At the PBE+D3 level, the (11-20) surface of In4GaP2As3 in R3m (8.4 Å film) shows a valence band maximum below the vacuum level of 5.03 eV.